With HSE06, we obtain for MgSnAsP in I212121 a theoretical minimum direct energy gap of 1.72 eV and a theoretical Eg^SOC of 1.66 eV.